Calculated properties

Q: What does rev-vdW-DF2 give for the step Al(CH3)3* → Al(CH3)2* + CH3* on the θ phase of CuAl2, (101) facet, Al/Cu-terminated (remark: it probably has a faster way to split)?
A: The Al-C distance in the transition state (breaking bond) is 2.79 Å, the magnitude of the transition state's imaginary frequency (rigid slab) is 39 cm-1, the net Bader charge on the adsorbate in the transition state is -0.14 e and the zero-point correction to the forward barrier is -0.01 eV.

Q: What does rev-vdW-DF2 give for the fragmentation of the adsorbed aluminum amidinate Al(Me-amd)(C2H5) into Al(Me-amd)* + C2H5* on RuAl(110) terminated by a layer of aluminum and ruthenium atoms (Me-amd: N,N'-dimethylacetamidinate)?
A: The Al-C distance in the transition state (breaking bond) is 2.49 Å, the magnitude of the transition state's imaginary frequency (rigid slab) is 132 cm-1, the net Bader charge on the adsorbate in the transition state is 0.77 e and the zero-point correction to the forward barrier is -0.01 eV.

Q: What does rev-vdW-DF2 give for surface Al(C2H5)3 splitting into Al(C2H5)2 and C2H5, all adsorbed, on Al/Co-terminated CoAl(110) precovered with 4.4 Cl per nm² (A = 0.91 nm²) (remark: the saddle has no imaginary mode on a rigid slab; the layer rearranges into a higher form than its reference, and a lower one may exist)?
A: The Al-C distance in the transition state (breaking bond) is 2.62 Å, the net Bader charge on the adsorbate in the transition state is 0.23 e and the zero-point correction to the forward barrier is -0.02 eV.

Q: What does rev-vdW-DF2 give for the dissociation of adsorbed Al(C2H5)Cl into adsorbed AlCl and C2H5 on the Al-terminated NiAl(100) surface?
A: The Al-C distance in the transition state (breaking bond) is 3.03 Å, the magnitude of the transition state's imaginary frequency (rigid slab) is 37 cm-1, the net Bader charge on the adsorbate in the transition state is -1.11 e and the zero-point correction to the forward barrier is -0.03 eV.

Q: What does rev-vdW-DF2 give for the reaction Al(C2H5)3* → Al(C2H5)2* + C2H5* on Al-terminated γ-TiAl(110) precovered with 7.3 Br per nm² (A = 1.37 nm²) (remark: the layer has a lower arrangement that the search missed; the saddle has no imaginary mode on a rigid slab; the surface itself rearranges; may include a further rebuilding of the surface; the saddle is mainly another motion than the bond's breaking)?
A: The Al-C distance in the transition state (breaking bond) is 3.57 Å, the net Bader charge on the adsorbate in the transition state is 0.11 e and the zero-point correction to the forward barrier is 0.00 eV.

Task: estimate the rev-vdW-DF2 result for the reaction Al(C2H5)(CH3)* → Al(C2H5)* + CH3* on Al-terminated D023-ZrAl3(110).
Answer: Al-C distance in the transition state (breaking bond) 2.53 Å, magnitude of the transition state's imaginary frequency (rigid slab) 48 cm-1, net Bader charge on the adsorbate in the transition state -0.66 e and zero-point correction to the forward barrier 0.00 eV